DFT results

Calculations on cubic Pt(111)/tetragonal Pd4Se(110) with r2SCAN+rVV10 yield an ideal work of separation of 3.61 J m-2, a shortest nearest-neighbor distance across the interface of 2.65 angstrom and a work function difference (film minus the substrate) of 1.10 eV.
Calculations on Fm-3m TiC(100) on Fm-3m KCl(100) with r2SCAN+rVV10 (remark: this method failed a lab check: work of separation) yield an ideal work of separation of 0.371 J m-2.